First-principles data

| Crystal | Case | Functional | Remark | Et − Ev (+2/+1), a-InGaZnO₄ [eV] | Et − Ev (+1/0), a-InGaZnO₄ [eV] | Et − Ev (0/-1), a-InGaZnO₄ [eV] |
|---|---|---|---|---|---|---|
| carbon substituting for oxygen near the interface of amorphous SiO₂ on amorphous InGaZnO₄, model 2 | 4.0 Å into the amorphous InGaZnO4 from interface 1 | HSE06 hybrid DFT | one site in one model; a metastable level; the glass itself may hold the carrier; includes a wider rearrangement of the stack; this method missed its lab check | 2.52 | 2.39 | 2.58 |